bare 4H-SiC(11-20), recoil ejection of Si from the surface, kick along the outward normal to the Si atom, which has 3 Si-C bonds to the surface and lies 0.23 Å below the highest atom, 1.07 nm² cell at 0 K, one trajectory after a recoil of 14.0 eV / r2SCAN molecular dynamics / restoring force on the silicon atom at t = 5.59 fs 3.93 eV/Å / restoring force on the silicon atom at t = 11.55 fs 4.27 eV/Å / restoring force on the silicon atom at t = 16.89 fs 3.59 eV/Å / restoring force on the silicon atom at t = 23.88 fs 4.98 eV/Å / restoring force on the silicon atom at t = 32.11 fs 4.35 eV/Å / restoring force on the silicon atom at t = 42.21 fs 3.11 eV/Å